## AlMe2Cl/Si(111):F with one F on every top Si atom, adsorbed as the whole molecule, 0.87 per square nanometre
rev-vdW-DF2//r2SCAN+rVV10 results
remark: not checked against measurements; an idealized termination; at best metastable, as a reacted form is lower in r2SCAN+rVV10
E_ads (vs. ½ [AlMe2Cl]2): 0.25 eV

## AlCl3 adsorbed on fluorinated hexagonal La2O3(0001), with 15.0 F per nm², adsorbed as the whole molecule, 0.83 per square nanometre
RPBE-D3//r2SCAN+rVV10 results
remark: not checked against measurements; one of several forms of this termination; the surface is metastable, as it has a lower form; a bond of the surface opens
binding energy relative to ½ Al2Cl6 (negative = more stable than ½ Al2Cl6): -1.30 eV

## one O2 molecule on free-standing single-layer graphene with one N-substituted nanopore (six C atoms of one ring removed, 6 edge C → N)
RPBE-D3(0) on r2SCAN+rVV10 geometries results
remark: r2SCAN+rVV10 missed its lab check on the few such cases measured
physical adsorption energy (negative = energetically favorable): -0.116 eV

## AlMe2Cl adsorbed on bare tetragonal SrTiO3(001), TiO2-ended, adsorbed as the whole molecule, 0.83 per square nanometre
HSE06-D3//r2SCAN+rVV10 results
remark: not checked against measurements; partly dissociated, with a bond stretched by over 18%; the real surface's reconstruction is left out; at best metastable, as a reacted form is lower in r2SCAN+rVV10
E_ads (vs. ½ [AlMe2Cl]2): -2.43 eV

## AlCl3 on Si-H-terminated α-cristobalite SiO2(101) (4.9 Si-H per nm²), adsorbed as the whole molecule, 0.61 per square nanometre
r2SCAN+rVV10 results
remark: not checked against measurements
binding energy relative to ½ Al2Cl6 (negative = more stable than ½ Al2Cl6): -0.25 eV

## clean GaN(0001)-(2×2) with Ga adatoms, reaction InCH3(g) → InCH3* (adsorption of a growth species), 1.05 nm² supercell
r2SCAN+rVV10 results
remark: not checked against measurements
adsorption energy E_ads (negative if bound): -2.59 eV

## AlMe3 adsorbed on fluorinated monoclinic HfO2(001), with 7.6 bridging F per nm², adsorbed as the whole molecule, 0.95 per square nanometre
ωB97M-V//r2SCAN+rVV10 results
remark: not checked against measurements; one of several forms of this termination; the surface is metastable, as it has a lower form
adsorption energy relative to ½ Al2Me6: -1.30 eV

## AlMe3 adsorbed on AlN(10-10), with one NH2 on each top Al and one H on each top N, coverage 1.08 per nm², intact
rev-vdW-DF2//r2SCAN+rVV10 results
remark: not checked against measurements
adsorption energy relative to ½ Al2Me6: -0.79 eV

## bare germanium (001) wafer surface, 2×1 reconstructed, reaction GaCl(g) → GaCl* (adsorption of a growth species), 2.56 nm² supercell
RPBE//r2SCAN+rVV10 results
remark: not checked against measurements
adsorption energy E_ads (negative if bound): -0.52 eV

## Al(CH3)3 adsorbed on the bare RuAl(110) surface, adsorbed as the whole molecule, 1.00 per square nanometre
vdW-DF2 results
remark: the same calculation in r2SCAN+rVV10 missed its lab check
adsorption energy relative to ½ Al2Me6: -0.60 eV

## clean GaAs(001) with the c(4×4)β reconstruction, reaction GaCl(g) → GaCl* (adsorption of a growth species), 1.28 nm² supercell
rev-vdW-DF2//r2SCAN+rVV10 results
remark: not checked against measurements; includes a rearrangement of the surface
adsorption energy E_ads (negative if bound): -0.70 eV

## complex of one Cl2 molecule with a free-standing hexagonal BN monolayer whose pore (one missing six-atom ring) is lined by 6 H atoms, one per rim atom
HSE06-D3(BJ) on r2SCAN+rVV10 geometries results
remark: r2SCAN+rVV10 missed its lab check on the few such cases measured; the molecule can also react with the sheet
physical adsorption energy (negative = energetically favorable): -0.220 eV

## atomic F on the Al/Rh-terminated RhAl(110) surface, 1.3 F atoms/nm², most stable site
r2SCAN+rVV10 on rescaled rev-vdW-DF2 geometries results
remark: the same calculation in rev-vdW-DF2 missed its lab check on pure metals; has an imaginary mode, so a lower structure may lie near
adsorption energy (F taken from gaseous HF minus ½ H2, negative if exothermic): -0.95 eV

## clean Si(001)-2×1, with its top layer of Ge, reaction GaCH3(g) → GaCH3* (adsorption of a growth species), cell area 2.36 nm²
RPBE//r2SCAN+rVV10 results
remark: not checked against measurements
adsorption energy (negative if bound): -1.29 eV

## AlMe2Cl adsorbed on fluorinated monoclinic ZrO2(001), with 7.5 bridging F per nm², adsorbed as the whole molecule, 0.93 per square nanometre
RPBE-D3//r2SCAN+rVV10 results
remark: not checked against measurements
E_ads (vs. ½ [AlMe2Cl]2): -0.97 eV

## AlMe2Cl adsorbed on fluorinated α-Al2O3(0001), with 5.1 terminal F and 5.1 bridging F per nm², adsorbed as the whole molecule, 0.73 per square nanometre
RPBE-D3//r2SCAN+rVV10 results
remark: not checked against measurements
E_ads (vs. ½ [AlMe2Cl]2): -0.82 eV

## carbon atom adsorbed on the (110) surface of rhodium, carbon coverage of 1.6 nm⁻², most stable position
BEEF-vdW on rescaled rev-vdW-DF2 geometries results
remark: the same calculation in rev-vdW-DF2 missed its lab check on pure metals
E_ad for CH4(g) → C(ad) + 2 H2(g) (E_ad < 0 exothermic): 1.29 eV

## clean InN(0001)-(2×2) with In adatoms, reaction GaCl(g) → GaCl* (adsorption of a growth species), 1.30 nm² supercell
HSE06-D3(BJ)//r2SCAN+rVV10 results
remark: not checked against measurements; a bond of the slab itself opens; includes a rearrangement of the surface
adsorption energy E_ads (negative if bound): -2.23 eV